Computed values

Calculations on Ba2TiO4 [I4/mmm] with TASK yield an excess of the minimum direct energy gap over E_g (DFT, TASK functional) of 0.21 eV.

With TASK, we obtain for LuTiTaO6 [Pna2_1, no. 33] an excess of the minimum direct energy gap over E_g (DFT, TASK functional) of 0.00 eV.

Calculations on hexagonal zinc metatitanate with TASK yield an excess of the minimum direct energy gap over E_g (DFT, TASK functional) of 0.03 eV.

Calculations on Ga2AlAsTe3 [Cm, no. 8] with TASK yield an excess of the minimum direct energy gap over E_g (DFT, TASK functional) of 0.15 eV.

Calculations on Ag2MgSiTe4 [I-42m, no. 121] with TASK yield an excess of the minimum direct energy gap over E_g (DFT, TASK functional) of 0.00 eV.

With TASK, we obtain for orthorhombic tantalum(V) nitride an excess of the minimum direct energy gap over E_g (DFT, TASK functional) of 0.23 eV.

Calculations on T2-MgAl2C2 with TASK yield an excess of the minimum direct energy gap over E_g (DFT, TASK functional) of 1.31 eV.